[HSE06] CuNb2CS2 (11-20) in P3m1, 8.3-Å-thick slab: work function φ = 4.6 eV
[SG4] AlPt8 (100) in I4/mmm, 12.4-Å-thick slab: work function φ = 5.1 eV
[BEEF-vdW] HgCu2GeS3Te (010) in Cm, 4.0-Å-thick slab (remark: doubtful: it includes the strain energy of another functional's geometry): surface energy = 0.3 J m⁻²
[LDA] KRbSb2S4 in C2, Ge substituting for Sb (site 2 of 2), 1 of 8 replaced (remark: doubtful): calculated largest energy gap near the Fermi level = 0.876 eV